The etch step CCl4(g) → CCl3 (on 2 Al) + Cl (on 1 Al), where the CCl3 is held only through its Cl, with no bond from its C to the surface (CCl4 breaking its C-Cl bond) on clean (10-10) facet of AlN (A_cell = 0.93 nm²) was studied in transition-state theory on HSE06-D3(BJ)//r2SCAN+rVV10 (remark: not checked against measurements), where its log₁₀ of the surface reaction rate constant k (s⁻¹) from the adsorbed state at 25 °C equals 4.1, its log₁₀ of the surface reaction rate constant k (s⁻¹) from the adsorbed state at 250 °C equals 7.9 and its log₁₀ of the surface reaction rate constant k (s⁻¹) from the adsorbed state at 600 °C equals 10.0.

The reaction O-H* + TiCl4 → O-TiCl3* + HCl (first ligand exchange) on hydroxylated m-HfO2(001) (7.6 bridging OH nm⁻²) (A_cell = 1.06 nm²) was studied in transition-state theory on rev-vdW-DF2//r2SCAN+rVV10 (remark: r2SCAN+rVV10 missed its lab check on barriers; a lower path may exist), where its log10 k for the surface reaction of the adsorbed reactant (k in s⁻¹, 100 °C) equals -5.2, its log10 k for the surface reaction of the adsorbed reactant (k in s⁻¹, 200 °C) equals -1.3, its log10 k for the surface reaction of the adsorbed reactant (k in s⁻¹, 300 °C) equals 1.3 and its log10 k for the surface reaction of the adsorbed reactant (k in s⁻¹, 400 °C) equals 3.1.

The reaction O-H* + WF6 → O-WF5* + HF (first ligand exchange) on α-cristobalite SiO2(101) bearing 2.4 OSiMe3 groups and 2.4 OH groups per nm² (A_cell = 1.63 nm²) was studied in transition-state theory on r2SCAN+rVV10 (remark: this method missed its lab check on barriers), where its log10 k for the surface reaction of the adsorbed reactant (k in s⁻¹, 300 °C) equals 3.6 and its log10 k for the surface reaction of the adsorbed reactant (k in s⁻¹, 400 °C) equals 4.8.

Within transition-state theory on rev-vdW-DF2//r2SCAN+rVV10, the reaction Si-H* + In(acac)3 → Si-In(acac)2* + Hacac (ligand exchange on a hydrogen-ended surface) on Si(100)-(2×1), with one H on each dimer atom (1.18 nm² cell) (remark: not checked against measurements; crowded by its periodic images) is found to have a log10 k for the surface reaction of the adsorbed reactant (k in s⁻¹, 100 °C) of -7.0, a log10 k for the surface reaction of the adsorbed reactant (k in s⁻¹, 200 °C) of -2.8, a log10 k for the surface reaction of the adsorbed reactant (k in s⁻¹, 300 °C) of 0.0 and a log10 k for the surface reaction of the adsorbed reactant (k in s⁻¹, 400 °C) of 1.9.

The reaction Ge-H* + AlCl3 → Ge-Cl* + AlHCl2 (ligand's swap with surface hydrogen) on H-terminated Ge(100)-(2×1) with one H per dimer atom (in-plane supercell area 1.28 nm²) was studied in transition-state theory on HSE06-D3(BJ)//r2SCAN+rVV10 (remark: not checked against measurements; the products lie above the transition state), where its log10 k (s⁻¹) for barrier crossing from the adsorbed state, 400 °C equals 6.6.

The reaction O-H* + O-Mg(OH)* → (O)2Mg* + H2O (condensation; following O-H* + MgCp2 → O-Mg(C5H5)* + CpH and then O-Mg(C5H5)* + H2O → O-Mg(OH)* + CpH; the grafted Mg is bonded to one O and two OH of the surface) on hydroxylated Al2O3(0001) of the α phase, with 15.3 bridging OH groups per nm² (A_cell = 1.37 nm²) was studied in transition-state theory on RPBE//r2SCAN+rVV10 (remark: not checked against measurements; the products lie above the transition state), where its common logarithm of the barrier-crossing rate coefficient in s⁻¹ at 100 °C equals 8.8, its common logarithm of the barrier-crossing rate coefficient in s⁻¹ at 200 °C equals 9.6, its common logarithm of the barrier-crossing rate coefficient in s⁻¹ at 300 °C equals 10.2 and its common logarithm of the barrier-crossing rate coefficient in s⁻¹ at 400 °C equals 10.5.

The etch step (*Ge)(*Si)GeCl2 + Cl(g) → (*Si)GeCl3 + *Ge• (Cl• breaking the Ge-Ge back bond; once the site has reacted with 1 Cl2) on Si0.5Ge0.5(100)-(2×1), with one Cl on each dimer atom (at a site where one Ge atom starts bonded to Cl at 2.18, Cl at 2.27, Si at 2.44, Ge at 2.53 Å, 1.22 nm² cell) was studied in transition-state theory on HSE06-D3(BJ)//r2SCAN+rVV10 with a CCSD(T) cluster correction (remark: this method missed its lab check on barriers; includes the strain of a crowded layer; one random arrangement of the alloy; semilocal DFT tends to lower or remove radicals' barriers; the saddle may be that of another motion), where its log10 k (k in s⁻¹) at 25 °C, starting from the adsorbed state equals 11.0.

The reaction N-H* + B(OiPr)3 → N-B(OiPr)2* + iPrOH (first ligand exchange) on β-phase Si3N4(0001) at coverages of 6.0 NH2 nm⁻² and 6.0 NH nm⁻² (A_cell = 1.50 nm²) was studied in transition-state theory on r2SCAN+rVV10 (remark: this method missed its lab check on barriers; a higher saddle may lie on the way), where its log10 k for the surface reaction of the adsorbed reactant (k in s⁻¹, 100 °C) equals -5.1, its log10 k for the surface reaction of the adsorbed reactant (k in s⁻¹, 200 °C) equals -1.3, its log10 k for the surface reaction of the adsorbed reactant (k in s⁻¹, 300 °C) equals 1.1 and its log10 k for the surface reaction of the adsorbed reactant (k in s⁻¹, 400 °C) equals 2.8.